Calculated properties

| Formula | Space group | Theory | Volume [Å^3/atom] |
|---|---|---|---|
| Al4N2AsP | Cc | SevenNet-l3i5 (machine-learned potential) | 15.0 |